Calculated properties

According to r²SCAN+rVV10//rev-vdW-DF2, the reaction Ti(CH3CH(CH3)O)2(NH3)* → Ti(CH3CH(CH3)O)2(NH2)* + H* on N/Ti-terminated TiN(100) (remark: this method puts whole depositions too far uphill) has an energy change of the surface reaction, each species adsorbed on its own of -0.56 eV.

According to RPBE//r²SCAN+rVV10, the removal of one surface atom as SiCl4(g) on rearranged NH2/NH-terminated amorphous Si3N4 after adsorption of 6.9 HCl/nm² (surface area of 1.16 nm² per cell) (remark: not checked against measurements; a rebuilt layer, which a real surface needn't reach; an upper bound; one patch of a glass that a learned potential made) has a minimum removal energy over the sites sampled, any ligands coming from the surface of 2.08 eV.

According to PBE0-D3(BJ)//ωB97X-D3(BJ), the gas-phase dissociative ionization e⁻ + Ga(SiH3)3 → Ga(SiH3)2 + SiH3⁺ + 2 e⁻ (remark: not checked against measurements) has a thermochemical threshold at 0 K of 10.98 eV.

At the DFT-LDA level, wz-AlN with Sc on 33.3% of all cation sites, added plane by plane to adjacent (0001) layers (unstressed, Al32Sc16N48 simulation cell, collective (uniform) polarization switching through a layered hexagonal intermediate structure) (remark: not checked against measurements) shows a ΔEsw (switching barrier) of 64.5 meV per formula unit and a relative energy of the reversed state (initial state = 0, dopants not redistributed) of -6.0 meV per formula unit.